Simulation summary

At the ωB97M-V//ωB97X-D3(BJ) level, gaseous MoO(Me-amd)2 (name: bis(N,N'-dimethylacetamidinato)oxomolybdenum) shows a proportion of Mo 4d character in the vertically ionised molecular orbital of 91 % and a root-mean-square orbital radius r_rms of the electron removed by vertical ionization of 1.4 Å.
According to ωB97M-V//ωB97X-D3(BJ), gaseous MoCl5(NMe3) (name: pentachloro(trimethylamine)molybdenum) has a proportion of Mo 4d character in the vertically ionised molecular orbital of 61 %, a proportion of Cl 3p character in the vertically ionised molecular orbital of 36 % and a root-mean-square orbital radius r_rms of the electron removed by vertical ionization of 1.7 Å.
At the ωB97M-V//ωB97X-D3(BJ) level, gaseous MoOCl2 (name: dichlorooxomolybdenum) shows a proportion of Mo 4d character in the vertically ionised molecular orbital of 66 %, a proportion of Cl 3p character in the vertically ionised molecular orbital of 32 % and a root-mean-square orbital radius r_rms of the electron removed by vertical ionization of 1.6 Å.
According to ωB97M-V//ωB97X-D3(BJ), gaseous MoCl4(NEtMe) (name: tetrachloro(ethylmethylamido)molybdenum) has a proportion of Mo 4d character in the vertically ionised molecular orbital of 63 %, a proportion of Cl 3p character in the vertically ionised molecular orbital of 34 % and a root-mean-square orbital radius r_rms of the electron removed by vertical ionization of 1.7 Å.
According to ωB97M-V//ωB97X-D3(BJ), gaseous MoCp2(OMe)2 (name: bis(cyclopentadienyl)dimethoxomolybdenum) has a proportion of Mo 4d character in the vertically ionised molecular orbital of 71 %, a proportion of C 2p character in the vertically ionised molecular orbital of 16 %, a proportion of O 2p character in the vertically ionised molecular orbital of 8 % and a root-mean-square orbital radius r_rms of the electron removed by vertical ionization of 1.6 Å.
According to ωB97M-V//ωB97X-D3(BJ), gaseous Mo(OH)3 (name: trihydroxomolybdenum) has a proportion of Mo 4d character in the vertically ionised molecular orbital of 73 %, a proportion of O 2p character in the vertically ionised molecular orbital of 16 %, a proportion of Mo 5s character in the vertically ionised molecular orbital of 5 % and a root-mean-square orbital radius r_rms of the electron removed by vertical ionization of 1.4 Å.
At the ωB97M-V//ωB97X-D3(BJ) level, gaseous Mo(CO)6 (name: hexacarbonylmolybdenum) shows a proportion of Mo 4d character in the vertically ionised molecular orbital of 66 %, a proportion of O 2p character in the vertically ionised molecular orbital of 20 %, a proportion of C 2p character in the vertically ionised molecular orbital of 13 % and a root-mean-square orbital radius r_rms of the electron removed by vertical ionization of 1.9 Å.
According to ωB97M-V//ωB97X-D3(BJ), gaseous MoClBr (name: bromochloromolybdenum) has a proportion of Mo 4d character in the vertically ionised molecular orbital of 64 %, a proportion of Br 4p character in the vertically ionised molecular orbital of 19 %, a proportion of Cl 3p character in the vertically ionised molecular orbital of 14 % and a root-mean-square orbital radius r_rms of the electron removed by vertical ionization of 1.7 Å.
According to ωB97M-V//ωB97X-D3(BJ), gaseous MoS2 (name: molybdenum disulfide) (remark: spin-contaminated) has a proportion of Mo 4d character in the vertically ionised molecular orbital of 49 %, a proportion of S 3p character in the vertically ionised molecular orbital of 46 %, a fraction of the vertically ionized orbital outside the occupied free-atom shells of 4 % and a root-mean-square orbital radius r_rms of the electron removed by vertical ionization of 1.8 Å.
According to ωB97M-V//ωB97X-D3(BJ), gaseous Mo(CO)5 (name: pentacarbonylmolybdenum) has a proportion of Mo 4d character in the vertically ionised molecular orbital of 68 %, a proportion of O 2p character in the vertically ionised molecular orbital of 19 %, a proportion of C 2p character in the vertically ionised molecular orbital of 11 % and a root-mean-square orbital radius r_rms of the electron removed by vertical ionization of 1.8 Å.
At the ωB97M-V//ωB97X-D3(BJ) level, gaseous MoCl4(OtBu) (name: (tert-butoxo)tetrachloromolybdenum) shows a proportion of Mo 4d character in the vertically ionised molecular orbital of 62 %, a proportion of Cl 3p character in the vertically ionised molecular orbital of 35 % and a root-mean-square orbital radius r_rms of the electron removed by vertical ionization of 1.7 Å.
At the ωB97M-V//ωB97X-D3(BJ) level, gaseous MoCl3(PMe3)2 (name: trichlorobis(trimethylphosphine)molybdenum) shows a proportion of Mo 4d character in the vertically ionised molecular orbital of 69 %, a proportion of Cl 3p character in the vertically ionised molecular orbital of 28 % and a root-mean-square orbital radius r_rms of the electron removed by vertical ionization of 1.7 Å.